Simulation summary

We ran HSE06 on a complex of aluminum-site calcium and oxygen-site fluorine in sapphire (aluminium oxide) (charge -1, spin 1/2, about C1 symmetry, nucleus: O with 4 Al at 1.82 to 2.04 Å, 2.03 Å from the atom with the most spin) (remark: this charge is never the stable one) and found that its integrated p spin density inside the atomic PAW sphere is 0.047 electrons. When a complex of hafnium-site strontium and the copper interstitial in baddeleyite-type hafnium dioxide (charge +2, spin 1/2, about C1 symmetry, nucleus: O with 2 Hf at 2.04 to 2.08 Å, 1 O at 2.09 Å and 1 Sr at 2.37 Å, with the most spin) is calculated with HSE06, the integrated p spin density inside the atomic PAW sphere is 0.488 electrons.